DFT results

NiSi (Pnma), free-standing 3 nm thick (010) film, 18 atomic layers thick, top surface covered by an ordered nitrogen overlayer at 3.5 atoms nm⁻²; PBEsol on rescaled r2SCAN geometries (remark: not checked against measurements); adsorption energy per N atom (against ½ N2, negative if bound, without zero-point energy): -1.16 eV